Computed values

rev-vdW-DF2 gives a (11-20)-oriented Hf2PdP2 surface (P63/mmc) (7.8 Å thick layer) a work function of 4.58 eV.